Relaxed structures from a DFT study of B on Ga's site at the Ga core of the 90° Shockley partial in GaSb (F-43m)

They can include metastable forms and reference structures, such as a clean host or a free molecule. Learned potentials proposed many of the starting structures, and made any amorphous part.

The defect in the dipole's cell (BGa287Sb288), relaxed in r2SCAN:
576
Lattice="21.2393 -21.3152 0.0118 23.7565 21.3152 -0.032 0 0 17.3492" pbc="T T T"
Sb 22.129 -18.207 0.012
Ga 24.607 -17.31 0.01
Sb 24.492 -14.652 0.007
Sb 16.975 -14.636 0.01
Ga 19.486 -13.746 0.013
Ga 26.958 -13.716 0.003
Sb 11.882 -11.095 0.022
Sb 19.444 -11.082 0.01
Sb 26.921 -11.076 0
Ga 21.955 -10.204 0.007
Sb 29.428 -7.567 -0.005
Sb 21.985 -7.544 0.008
Ga 24.493 -6.655 0.003
Ga 31.923 -6.715 0.016
Ga 9.306 -6.614 0.018
Ga 16.983 -6.639 0.003
Sb 31.968 -4.062 0.016
Sb 17.104 -3.978 -0.004
Sb 24.61 -3.994 0.003
Sb 9.217 -3.948 0.018
Ga 4.15 -3.102 0.017
Ga 19.656 -3.105 0
Ga 27.121 -3.098 -0.006
Sb 20.007 -0.458 0.002
Ga 1.238 0.448 0.031
Sb 22.842 3.103 -0.002
Sb 38.352 3.062 0.006
Ga 25.368 4.011 -0.002
Ga 40.85 4.019 -0.01
Sb 33.096 6.603 0.024
Sb 18.059 6.678 -0.001
Sb 25.495 6.667 -0.002
Ga 28.019 7.547 0.002
Ga 35.627 7.524 -0.005
Ga 20.543 7.56 -0.007
Sb 20.568 10.205 0
Sb 28.062 10.212 -0.001
Ga 15.606 11.029 0.018
Ga 23.055 11.105 -0.01
Ga 30.58 11.1 0.012
Sb 23.021 13.761 -0.011
Sb 30.558 13.771 -0.004
Ga 18.052 14.564 -0.018
Ga 25.514 14.655 -0.013
Sb 25.41 17.313 -0.019
Ga 20.402 18.178 -0.017
Sb 3.784 -0.446 0.094
Ga 8.61 0.429 0.078
Ga 33.07 3.909 0.07
Sb 15.583 13.667 0.063
Ga 34.467 -3.267 0.188
Ga 14.906 0.741 0.281
Sb 34.986 -0.686 0.695
Ga 12.649 0.67 1.354
Sb 37.625 -0.661 1.919
Sb 13.229 -3.849 1.997
Sb 11.871 3.158 2.034
Ga 14.283 4.144 2.041
Sb 28.196 -14.628 2.148
Sb 30.63 -11.101 2.141
Ga 33.142 -10.328 2.137
Ga 13.174 -6.54 2.092
Ga 15.85 -3.001 2.124
Sb 31.103 -0.503 2.122
Ga 26.274 0.459 2.094
Ga 42.517 0.471 2.138
Sb 19.074 3.11 2.129
Ga 7.077 4.049 2.096
Ga 21.587 4 2.145
Ga 9.417 7.591 2.098
Sb 21.654 17.287 2.15
Ga 24.123 18.194 2.147
Sb 18.394 -18.192 2.178
Ga 20.885 -17.291 2.181
Sb 20.755 -14.637 2.177
Ga 15.659 -13.793 2.181
Ga 23.249 -13.754 2.173
Sb 15.652 -11.103 2.173
Sb 23.202 -11.099 2.171
Ga 10.623 -10.159 2.194
Ga 18.176 -10.202 2.183
Ga 25.692 -10.202 2.172
Sb 33.124 -7.694 2.153
Sb 25.715 -7.55 2.171
Sb 10.636 -7.46 2.181
Sb 18.212 -7.528 2.189
Ga 20.741 -6.654 2.179
Ga 28.21 -6.675 2.161
Sb 5.458 -3.967 2.195
Sb 20.864 -3.991 2.184
Sb 28.302 -4.018 2.164
Ga 38.005 -3.277 2.166
Ga 30.799 -3.163 2.187
Ga 23.391 -3.092 2.169
Ga 7.966 -3.018 2.231
Sb 16.386 -0.372 2.2
Sb 23.723 -0.443 2.152
Ga 5.093 0.457 2.248
Ga 18.889 0.455 2.194
Sb 4.629 3.104 2.157
Sb 26.626 3.106 2.154
Ga 36.936 3.86 2.168
Ga 29.199 3.965 2.162
Sb 29.292 6.64 2.163
Sb 36.885 6.57 2.157
Sb 14.351 6.749 2.162
Sb 21.751 6.653 2.163
Ga 31.838 7.505 2.206
Ga 16.844 7.555 2.168
Ga 24.251 7.559 2.164
Sb 16.854 10.186 2.185
Sb 24.298 10.219 2.163
Sb 31.868 10.202 2.179
Ga 19.328 11.084 2.17
Ga 26.804 11.114 2.164
Sb 19.29 13.73 2.168
Sb 26.786 13.778 2.16
Ga 21.763 14.634 2.16
Ga 29.295 14.683 2.167
Sb 23.78 20.853 2.157
Ga 35.59 -6.827 2.272
Sb 34.285 3.008 2.293
Sb 35.562 -4.195 2.374
Sb 7.683 -0.355 2.416
Ga 33.548 0.441 2.611
Sb 12.677 -0.377 3.877
Ga 12.081 -2.972 4.224
Sb 41.234 -0.464 4.246
Ga 29.87 0.441 4.244
Ga 38.658 0.45 4.201
Sb 15.42 3.114 4.234
Ga 10.675 4.112 4.233
Sb 22.146 -18.2 4.344
Ga 24.627 -17.305 4.341
Sb 24.487 -14.656 4.341
Sb 16.973 -14.649 4.343
Ga 19.485 -13.755 4.345
Ga 26.965 -13.771 4.333
Sb 19.447 -11.092 4.346
Sb 26.912 -11.125 4.332
Ga 29.393 -10.255 4.318
Ga 14.394 -10.152 4.329
Ga 21.958 -10.212 4.341
Sb 21.989 -7.553 4.341
Sb 29.384 -7.623 4.328
Sb 14.41 -7.456 4.302
Ga 31.89 -6.869 4.323
Ga 24.492 -6.655 4.337
Ga 16.952 -6.583 4.346
Sb 31.886 -4.249 4.325
Sb 24.607 -3.998 4.334
Ga 19.615 -3.074 4.345
Ga 27.112 -3.107 4.329
Sb 27.379 -0.453 4.305
Ga 1.255 0.46 4.327
Sb 22.828 3.11 4.317
Sb 38.324 3.095 4.32
Sb 8.212 3.226 4.324
Ga 17.906 3.983 4.327
Ga 25.363 4.006 4.316
Ga 40.85 4.005 4.309
Sb 18.031 6.636 4.337
Sb 10.656 6.738 4.251
Sb 25.506 6.67 4.326
Ga 20.518 7.531 4.332
Ga 35.628 7.51 4.336
Ga 13.13 7.592 4.331
Ga 28.031 7.56 4.325
Sb 13.123 10.213 4.337
Sb 20.558 10.183 4.332
Sb 28.084 10.234 4.327
Ga 23.043 11.092 4.333
Ga 30.608 11.145 4.337
Sb 23.011 13.748 4.329
Sb 30.62 13.834 4.329
Ga 18.055 14.594 4.346
Ga 25.501 14.642 4.326
Sb 25.388 17.298 4.319
Ga 20.412 18.199 4.314
Sb 11.882 -11.103 4.355
Ga 9.388 -6.496 4.359
Sb 39.22 -4.074 4.361
Sb 17.036 -3.904 4.35
Sb 9.414 -3.786 4.36
Ga 4.117 -3.115 4.351
Sb 3.763 -0.456 4.351
Sb 19.977 -0.428 4.416
Ga 15.159 0.446 4.383
Ga 22.527 0.459 4.356
Sb 30.426 3.059 4.361
Sb 33.09 6.594 4.406
Ga 15.622 11.027 4.363
Sb 15.606 13.653 4.405
Ga 34.292 -3.297 4.54
Ga 33.051 3.896 4.468
Ga 8.795 0.66 4.694
Sb 33.802 -0.702 5.065
Ga 11.076 0.649 5.697
Sb 31.151 -0.682 6.262
Sb 37.667 -0.506 6.433
Ga 42.501 0.457 6.421
Sb 11.823 3.137 6.375
Ga 9.429 7.574 6.44
Sb 18.375 -18.203 6.513
Ga 20.877 -17.306 6.516
Sb 20.745 -14.649 6.517
Sb 28.191 -14.614 6.519
Ga 23.242 -13.769 6.514
Ga 15.707 -13.738 6.51
Sb 15.675 -11.065 6.495
Sb 23.194 -11.111 6.512
Sb 30.633 -11.106 6.486
Ga 33.121 -10.259 6.518
Ga 10.621 -10.165 6.524
Ga 18.193 -10.177 6.509
Ga 25.685 -10.222 6.5
Sb 25.7 -7.572 6.505
Sb 33.113 -7.634 6.528
Sb 10.634 -7.467 6.524
Sb 18.222 -7.508 6.503
Ga 28.194 -6.713 6.5
Ga 20.751 -6.647 6.506
Ga 13.169 -6.546 6.493
Sb 28.255 -4.07 6.503
Sb 5.431 -4.001 6.511
Sb 20.871 -3.989 6.501
Sb 13.217 -3.855 6.482
Ga 30.749 -3.288 6.479
Ga 37.964 -3.172 6.509
Ga 23.399 -3.093 6.503
Ga 7.926 -3.048 6.509
Sb 23.74 -0.445 6.516
Ga 26.249 0.479 6.494
Sb 4.602 3.113 6.51
Sb 19.105 3.095 6.505
Sb 26.587 3.124 6.502
Ga 14.305 4.004 6.459
Ga 21.616 3.988 6.497
Ga 29.147 4.003 6.495
Ga 37.042 3.989 6.526
Ga 7.047 4.067 6.521
Sb 21.749 6.648 6.5
Sb 14.332 6.651 6.479
Sb 29.274 6.667 6.505
Sb 36.952 6.659 6.502
Ga 16.817 7.524 6.508
Ga 24.252 7.546 6.496
Ga 31.813 7.544 6.541
Sb 16.844 10.164 6.531
Sb 24.298 10.206 6.498
Sb 31.857 10.226 6.515
Ga 19.326 11.057 6.502
Ga 26.803 11.096 6.497
Sb 19.301 13.703 6.5
Sb 26.775 13.758 6.493
Ga 21.764 14.643 6.496
Ga 29.28 14.655 6.492
Sb 21.66 17.302 6.488
Ga 24.132 18.208 6.488
Sb 23.811 20.872 6.467
Ga 35.599 -6.809 6.579
Sb 35.569 -4.178 6.648
Ga 15.808 -2.989 6.554
Sb 7.339 -0.433 6.618
Ga 4.86 0.452 6.56
Ga 18.671 0.455 6.582
Sb 34.52 3.06 6.636
Sb 16.069 -0.33 6.735
Ga 35.238 0.486 6.944
Sb 11.071 -0.41 8.205
Ga 30.133 0.445 8.542
Sb 14.445 -7.506 8.641
Ga 11.711 -3 8.553
Sb 27.545 -0.456 8.594
Sb 41.389 -0.467 8.626
Ga 38.905 0.434 8.553
Sb 30.463 3.089 8.632
Ga 10.693 4.086 8.562
Sb 10.649 6.712 8.606
Ga 13.132 7.551 8.642
Sb 22.136 -18.204 8.692
Ga 24.616 -17.309 8.695
Sb 24.493 -14.652 8.684
Sb 16.977 -14.635 8.684
Ga 19.487 -13.744 8.686
Ga 26.958 -13.718 8.675
Sb 11.882 -11.093 8.695
Sb 19.445 -11.079 8.681
Sb 26.924 -11.077 8.674
Ga 14.406 -10.186 8.669
Ga 21.956 -10.202 8.679
Ga 29.417 -10.21 8.655
Sb 29.429 -7.566 8.67
Sb 21.984 -7.542 8.679
Ga 24.493 -6.654 8.675
Ga 31.926 -6.723 8.699
Ga 9.303 -6.616 8.694
Ga 16.978 -6.618 8.682
Sb 31.971 -4.068 8.694
Sb 39.209 -4.103 8.654
Sb 9.213 -3.951 8.698
Sb 24.609 -3.993 8.674
Sb 17.093 -3.95 8.684
Ga 4.153 -3.098 8.695
Ga 19.65 -3.096 8.679
Ga 27.12 -3.098 8.667
Sb 19.999 -0.45 8.683
Ga 1.242 0.451 8.715
Ga 22.512 0.461 8.663
Sb 8.277 3.107 8.659
Sb 22.817 3.109 8.685
Sb 38.355 3.063 8.679
Sb 15.499 3.249 8.713
Ga 33.068 3.909 8.741
Ga 25.35 4.01 8.677
Ga 40.854 4.019 8.663
Ga 17.979 4.054 8.68
Sb 33.096 6.604 8.697
Sb 18.062 6.687 8.679
Sb 25.491 6.667 8.673
Ga 28.015 7.546 8.677
Ga 35.627 7.525 8.668
Ga 20.545 7.565 8.671
Sb 13.128 10.175 8.656
Sb 20.573 10.211 8.675
Sb 28.06 10.211 8.674
Ga 15.611 11.041 8.699
Ga 23.059 11.109 8.667
Ga 30.577 11.099 8.688
Sb 15.585 13.678 8.742
Sb 23.024 13.765 8.665
Sb 30.555 13.769 8.671
Ga 18.055 14.571 8.659
Ga 25.516 14.659 8.663
Sb 25.413 17.316 8.657
Ga 20.405 18.182 8.658
Sb 3.789 -0.442 8.785
Ga 8.602 0.428 8.761
Ga 34.468 -3.269 8.864
Ga 14.944 0.688 9.013
Sb 34.986 -0.688 9.369
Ga 12.659 0.661 10.018
Sb 37.625 -0.66 10.593
Sb 13.226 -3.847 10.682
Sb 11.877 3.151 10.705
Sb 28.193 -14.619 10.827
Ga 23.249 -13.754 10.848
Sb 15.652 -11.103 10.845
Sb 23.202 -11.098 10.844
Sb 30.631 -11.1 10.82
Ga 25.692 -10.202 10.845
Sb 33.123 -7.692 10.849
Sb 25.715 -7.551 10.843
Ga 28.21 -6.675 10.836
Ga 13.175 -6.539 10.771
Sb 28.302 -4.018 10.837
Ga 38.005 -3.277 10.843
Ga 23.392 -3.093 10.841
Ga 15.846 -2.994 10.838
Sb 31.103 -0.503 10.795
Sb 23.723 -0.443 10.826
Ga 26.274 0.46 10.768
Ga 42.515 0.472 10.815
Sb 26.626 3.106 10.825
Ga 36.936 3.86 10.84
Ga 29.199 3.965 10.833
Ga 7.068 4.061 10.81
Sb 29.292 6.641 10.836
Sb 36.885 6.57 10.83
Sb 21.754 6.655 10.842
Sb 14.348 6.754 10.838
Ga 9.417 7.591 10.766
Ga 16.843 7.556 10.85
Ga 24.254 7.561 10.841
Sb 24.3 10.221 10.84
Ga 19.328 11.084 10.844
Ga 26.806 11.117 10.84
Sb 19.291 13.731 10.844
Sb 26.789 13.781 10.836
Ga 21.764 14.635 10.835
Ga 29.298 14.688 10.843
Sb 21.654 17.287 10.825
Ga 24.123 18.195 10.823
Sb 23.778 20.853 10.834
Sb 18.394 -18.191 10.854
Ga 20.885 -17.291 10.857
Sb 20.755 -14.637 10.851
Ga 15.659 -13.793 10.854
Ga 33.141 -10.325 10.853
Ga 10.623 -10.16 10.868
Ga 18.177 -10.202 10.853
Sb 10.636 -7.461 10.855
Sb 18.212 -7.527 10.859
Ga 20.742 -6.654 10.851
Sb 5.463 -3.961 10.872
Sb 20.864 -3.991 10.857
Ga 30.799 -3.163 10.861
Ga 7.971 -3.005 10.913
Ga 5.112 0.461 10.938
Ga 18.892 0.457 10.885
Sb 4.627 3.106 10.855
Sb 19.085 3.111 10.88
Ga 21.596 4.001 10.863
Ga 14.281 4.147 10.89
Ga 31.838 7.505 10.879
Sb 16.854 10.187 10.863
Sb 31.868 10.201 10.853
Ga 35.59 -6.826 10.953
Sb 16.388 -0.363 10.957
Sb 34.285 3.008 10.964
Sb 35.562 -4.193 11.052
Sb 7.715 -0.338 11.121
Ga 33.549 0.441 11.284
Sb 12.675 -0.379 12.552
Ga 12.076 -2.972 12.908
Sb 41.229 -0.467 12.92
Ga 29.871 0.443 12.916
Ga 38.654 0.45 12.876
Ga 10.746 4.117 12.935
Sb 10.657 6.741 12.919
Sb 22.138 -18.202 13.025
Ga 24.616 -17.303 13.026
Sb 24.485 -14.655 13.018
Sb 16.972 -14.65 13.017
Ga 19.484 -13.757 13.018
Ga 26.962 -13.765 13.011
Sb 11.882 -11.105 13.029
Sb 19.447 -11.095 13.016
Sb 26.908 -11.121 13.009
Ga 29.39 -10.255 12.995
Ga 14.394 -10.156 13.004
Ga 21.957 -10.214 13.014
Sb 21.989 -7.555 13.013
Sb 29.382 -7.623 13.004
Sb 14.411 -7.461 12.977
Ga 31.885 -6.861 13.008
Ga 24.492 -6.657 13.01
Ga 16.957 -6.6 13.025
Ga 9.389 -6.501 13.034
Sb 31.883 -4.243 13.004
Sb 39.218 -4.079 13.038
Sb 24.609 -4.001 13.005
Sb 17.047 -3.927 13.035
Sb 9.414 -3.792 13.037
Ga 4.117 -3.115 13.026
Ga 19.622 -3.082 13.023
Ga 27.113 -3.108 13.002
Sb 3.764 -0.456 13.027
Sb 27.382 -0.454 12.977
Ga 1.254 0.459 13.004
Ga 22.535 0.453 13.035
Sb 22.856 3.104 13.007
Sb 30.429 3.061 13.031
Sb 38.321 3.095 12.994
Sb 8.261 3.261 13.023
Ga 25.383 4.006 12.996
Ga 40.846 4.005 12.982
Sb 18.034 6.637 13.016
Sb 25.511 6.67 13.002
Ga 13.148 7.527 13.04
Ga 20.521 7.533 13.009
Ga 35.628 7.508 13.01
Ga 28.035 7.561 13
Sb 13.135 10.164 13.038
Sb 20.556 10.181 13.007
Sb 28.086 10.234 13.002
Ga 15.618 11.018 13.044
Ga 23.042 11.092 13.009
Ga 30.61 11.144 13.012
Sb 23.01 13.747 13.004
Sb 30.621 13.833 13.003
Ga 18.053 14.587 13.024
Ga 25.501 14.642 13.001
Sb 25.387 17.297 12.993
Ga 20.409 18.196 12.989
Sb 19.986 -0.437 13.098
Ga 15.124 0.505 13.117
Ga 33.053 3.896 13.14
Ga 17.849 3.991 13.056
Sb 33.09 6.593 13.08
Sb 15.603 13.646 13.084
Ga 34.291 -3.294 13.216
Sb 15.305 3.212 13.192
Ga 8.855 0.709 13.409
Sb 33.802 -0.7 13.74
Ga 11.168 0.739 14.4
Sb 31.151 -0.676 14.936
Sb 37.666 -0.507 15.108
Ga 42.495 0.455 15.094
Sb 12.074 3.248 15.055
B 14.282 4.042 15.12
Sb 14.319 6.388 15.146
Ga 9.433 7.572 15.113
Sb 23.803 20.865 15.138
Sb 18.366 -18.204 15.188
Ga 20.865 -17.306 15.191
Sb 20.742 -14.649 15.191
Sb 28.191 -14.607 15.196
Ga 23.239 -13.767 15.189
Ga 15.706 -13.741 15.185
Sb 15.675 -11.069 15.169
Sb 23.191 -11.11 15.187
Sb 30.633 -11.107 15.16
Ga 33.124 -10.269 15.195
Ga 10.623 -10.168 15.199
Ga 18.196 -10.19 15.183
Ga 25.681 -10.22 15.177
Sb 25.698 -7.57 15.181
Sb 33.113 -7.641 15.204
Sb 10.634 -7.472 15.199
Sb 18.229 -7.527 15.177
Ga 20.755 -6.655 15.18
Ga 28.191 -6.712 15.175
Ga 13.169 -6.554 15.168
Sb 28.253 -4.069 15.178
Sb 5.432 -4.001 15.184
Sb 20.879 -3.998 15.176
Sb 13.219 -3.863 15.157
Ga 30.745 -3.279 15.153
Ga 37.962 -3.173 15.184
Ga 23.406 -3.1 15.177
Ga 7.927 -3.048 15.18
Ga 15.812 -3.011 15.228
Sb 23.751 -0.452 15.191
Ga 4.876 0.452 15.227
Ga 26.257 0.478 15.168
Sb 4.609 3.114 15.184
Sb 19.119 3.091 15.181
Sb 26.607 3.121 15.178
Ga 21.629 3.987 15.174
Ga 29.161 4.003 15.171
Ga 37.041 3.988 15.201
Ga 7.052 4.076 15.199
Sb 21.753 6.647 15.175
Sb 29.277 6.667 15.18
Sb 36.951 6.657 15.177
Ga 16.767 7.448 15.182
Ga 24.256 7.546 15.171
Ga 31.815 7.544 15.216
Sb 16.813 10.107 15.204
Sb 24.299 10.206 15.173
Sb 31.859 10.225 15.19
Ga 19.299 11.021 15.177
Ga 26.805 11.096 15.171
Sb 19.287 13.676 15.174
Sb 26.777 13.758 15.167
Ga 21.751 14.627 15.171
Ga 29.282 14.655 15.166
Sb 21.652 17.29 15.163
Ga 24.125 18.2 15.162
Ga 35.597 -6.81 15.255
Sb 35.568 -4.179 15.323
Sb 7.362 -0.428 15.281
Ga 18.67 0.451 15.257
Sb 34.519 3.06 15.31
Sb 16.067 -0.355 15.416
Ga 35.238 0.487 15.619
Sb 11.083 -0.395 16.878
Sb 15.36 3.322 17.09
Ga 11.716 -2.993 17.22
Ga 30.135 0.447 17.219
Ga 38.904 0.434 17.228
Ga 10.76 4.094 17.206
Ga 14.406 -10.191 17.343
Ga 29.414 -10.211 17.327
Sb 14.446 -7.513 17.315
Sb 39.207 -4.109 17.327
Sb 27.548 -0.457 17.271
Sb 41.387 -0.47 17.3
Ga 22.519 0.456 17.332
Sb 8.332 3.11 17.3
Sb 30.467 3.09 17.312
Ga 17.891 4.051 17.293
Sb 10.646 6.713 17.285
Ga 13.153 7.474 17.282
Sb 13.141 10.119 17.304
